First-principles data

monoclinic HfO2 [P21/c], Sr on Hf's site next to interstitial Li, net spin 0 μB at charge +1 and 1 μB at charge 0
functional: DFT-r2SCAN
remark: one charge is never the lowest (negative U); the carrier changes its orbital on the way; one vibration describes it poorly; the host also self-traps holes; such barriers missed their lab check, and real ones can be far lower
classical hole-capture energy barrier from the crossing of the configuration-coordinate curves, initial charge 0: 1.30 eV